a 4-atom Ir cluster on Si(111), with one CH3 on each top Si atom, lowest form found, unreacted with the surface | rev-vdW-DF2 (remark: the same calculation in r2SCAN+rVV10 missed its lab check; rests on an intact structure that is metastable against reacting with the surface) | E_frag (2 + 2 atoms, fragments adsorbed): 4.87 eV
cluster of 4 Ir atoms on a WS2 monolayer, lowest-lying isomer found, unreacted with the support | PBEsol (remark: the same calculation in r2SCAN+rVV10 missed its lab check; rests on an intact structure that is metastable against reacting with the surface) | E_frag (2 + 2 atoms, fragments adsorbed): 4.27 eV
cluster of 4 Ru atoms on a MoS2 monolayer, lowest-lying isomer found, unreacted with the support | PBEsol (remark: the same calculation in r2SCAN+rVV10 missed its lab check; rests on an intact structure that is metastable against reacting with the surface) | E_frag (2 + 2 atoms, fragments adsorbed): 2.67 eV